Compound & Space group & System & Functional & Result \\
\hline
hexagonal AuGeLa & P6$_3$/mmc & - & PBEsol & N(E) within ~0.4 eV of E$_F$ 0.542 states/eV per atom \\
NbCuAl2 & P4/mmm & - & HSE06 & N(E) within ~0.4 eV of E$_F$ 0.209 states/eV per atom \\
orthorhombic Al$_6$Cu$_5$Rh & Cmmm & - & GAM & N(E) within ~0.4 eV of E$_F$ 0.177 states/eV per atom \\
NaBa2Ta3O9 & P-3m1 & neutral Ba vacancy, 30-atom cell & HSE06 & N(E) within ~0.4 eV of E$_F$ 0.156 states/eV per atom \\
trigonal Ag$_2$Cu$_3$In & P3m1 & Va$_{\mathrm{Cu}}^{0}$ defect (site 3 of 6), supercell of 48 atoms & SG4 & N(E) within ~0.4 eV of E$_F$ 0.325 states/eV per atom \\
monoclinic AlBa$_3$Ga$_2$Ir$_3$Sr$_3$ & Cm & - & SG4 & N(E) within ~0.4 eV of E$_F$ 0.830 states/eV per atom; ΔE$_{mix}$ vs. R3m BaSrIrGa and R3m BaSrIrAl -1.084 meV/atom \\
orthorhombic Ag$_3$AuLa$_4$Si$_4$ & Imm2 & - & PBEsol & N(E) within ~0.4 eV of E$_F$ 0.517 states/eV per atom; ω$_{max}$(Γ) of the simulation cell 301.2 1/cm \\
rhombohedral N$_7$NbTi$_2$Zr$_4$ & R$\bar{3}$m & C$_{\mathrm{N}}$ defect (site 3 of 4), doped with 14.3% carbon & PBEsol & N(E) within ~0.4 eV of E$_F$ 0.361 states/eV per atom \\